[HSE06, with r2SCAN's spin-orbit correction] trigonal sodium calcium bismuth fluoride NaCaBiF6 (space group P3), wavelength: 355, thickness: 2000, diameter: 80, bias: 5, gap: HSE06, bands: semilocal, hole mobility: 0.5 (remark: with an input set by hand): theoretical bandgap of the photodiode absorber = 5.37 eV
[HSE06, with r2SCAN's spin-orbit correction] orthorhombic bismuth sulfide Bi2S3 (space group Pnma): theoretical bandgap of the photodiode absorber = 1.42 eV
[HSE06, with r2SCAN's spin-orbit correction] tetragonal Ag2BeSiSe4 (space group I-4): theoretical bandgap of the photodiode absorber = 2.40 eV
[HSE06, with r2SCAN's spin-orbit correction] trigonal Nb3SBr6Cl (space group P3m1): theoretical bandgap of the photodiode absorber = 1.61 eV
[G0W0@r2SCAN, with r2SCAN's spin-orbit correction] monoclinic Ca2Ge3O8 (space group C2/m), wavelength: 193, thickness: 2000, diameter: 80, bias: 5, gap: G0W0, bands: semilocal: theoretical bandgap of the photodiode absorber = 5.89 eV
[HSE06, with r2SCAN's spin-orbit correction] orthorhombic indium telluride In4Te3 (space group Pnnm): theoretical bandgap of the photodiode absorber = 0.44 eV
[HSE06, with r2SCAN's spin-orbit correction] orthorhombic barium yttrium copper sulfide BaYCuS3 (space group Cmcm): theoretical bandgap of the photodiode absorber = 2.15 eV
[HSE06, without spin-orbit coupling] tetragonal CuPN2 (space group I-42d): theoretical bandgap of the photodiode absorber = 3.27 eV